1. cadmium(II) telluride (CdTe), Na_Cd–H_i pair, charge 0, atom: Te with 1 H at 1.66 Å and 3 Cd at 2.92 Å, 1.7 Å from the defect: DFT-r2SCAN Te Bader charge q (ground state) -0.12 e, change in Te Bader charge relative to the perfect crystal 0.49 e